Simulation summary

DFT-PBE gives Hf3GeO8 (P-43m) a formation energy of -3.0 eV per atom.

DFT-HSE06 gives Mg2 O6 V3 (C2/m, no. 12) a calculated least direct gap of 1.33 eV.

r2SCAN+U gives Mn1 O1 (Cmmm, no. 65) a magnetic moment of 0.0 μB per atom.

r2SCAN+rVV10 gives Al1 Li1 Se4 Zn2 (I-42m, no. 121) a calculated band gap of 2.6 eV.

DFT (LDA) predicts that kuramite Cu₃SnS₄ has a volume of 18 Å³ per atom.

r2SCAN+rVV10 predicts that Cs1 N1 Se2 V2 (P4/mmm, no. 123) has a largest atomic moment of 1.27 μB, a magnetisation of 0.00 T, a size of the spin polarisation at Fermi level of 0.0 % and a lead of parallel spins over the best other order of -24 meV per magnetic atom.

DFT-r2SCAN predicts that Al9 Ba1 Fe2 (P6/mmm, no. 191) has a magnetic moment of 0.0 μB per atom.

r2SCAN+rVV10 predicts that Mn1 Nb2 S3 Te1 (Pc, no. 7) has a formation energy of -1.1 eV per atom.

DFT-r2SCAN gives Fe1 Ir5 Mn3 Sc1 (I4₁md, no. 109) a volume of 14 Å³ per atom.

DFT-HSE06 predicts that O6 Sr1 Te1 Ti1 (P312, no. 149) has a magnetic moment of 0.0 μB per atom.

DFT-r2SCAN predicts that Ba3SrBi2O9 (P-3m1) has a formation energy of -2.2 eV per atom.

DFT-PBEsol predicts that Li7N2F (R3m) has a volume of 9 Å³ per atom.